First-principles data

glassy GeSe2, one Kr atom, in the limiting constriction of one cell, whose centre lies 2.23 Å from the nearest atom of the undistorted network, shortest contact 3.14 Å for Kr···Se by r²SCAN on r²SCAN+rVV10 geometries (remark: not checked against measurements; a learned potential made the glass) -> permeation activation energy EP (maximum along the most favorable pathway through the glass, measured from the free gas) 1.42 eV
non-crystalline SiO2 of normal mass density from a bond-switching simulation, one Cl2 molecule by r²SCAN on r²SCAN+rVV10 geometries (remark: not checked against measurements; the glass is a bond-switching model) -> median permeation activation energy EP (5 cells, maximum along the most favorable pathway through the glass, measured from the free gas) 2.00 eV, median diffusion barrier over 5 cells (highest point on the lowest-barrier path through the glass, relative to the lowest-energy site) 1.97 eV